Calculated properties

* Si2H6 adsorbed on Br-precovered (6.5 nm⁻²) Si-terminated NbSi2(10-12), surface cell area 1.53 nm²: optB88-vdW//rev-vdW-DF2 (remark: the same calculation in rev-vdW-DF2 missed its lab check on clean surfaces; the surface itself rearranges; an adsorbed state may be short-lived; it may split as it lands; it binds differently on the clean surface) change in adsorption energy relative to the clean surface (positive = weaker binding) 0.37 eV
* H2O adsorbed on Ru(0001) precovered with 2.9 tmm per nm², 1.02 nm² cell, tmm: trimethylenemethane: RPBE//rev-vdW-DF2 (remark: the same calculation in rev-vdW-DF2 missed its lab check on clean surfaces; it binds differently on the clean surface) change in adsorption energy relative to the clean surface (positive = weaker binding) 0.18 eV
* SiH3CH3 adsorbed on Si-terminated MnP-type RhSi(011) (axes b < a < c) precovered with 8.8 CH3 per nm², surface cell area 1.58 nm²: r²SCAN+rVV10//rev-vdW-DF2 (remark: the same calculation in rev-vdW-DF2 missed its lab check on clean surfaces; the layer rearranges into a lower form than its reference; the search may have missed a lower arrangement of the layer; it binds differently on the clean surface) change in adsorption energy relative to the clean surface (positive = weaker binding) 0.34 eV
* MoO2Cl2 on Mo(321) with 12.6 preadsorbed NH per nm², surface cell area 1.11 nm²: r²SCAN+rVV10//rev-vdW-DF2 (remark: the same calculation in rev-vdW-DF2 missed its lab check on clean surfaces; a bond is so stretched that an adsorbate may be little more than its pieces; it may split as it lands; an adsorbed state may be short-lived) change in adsorption energy relative to the clean surface (positive = weaker binding) 2.87 eV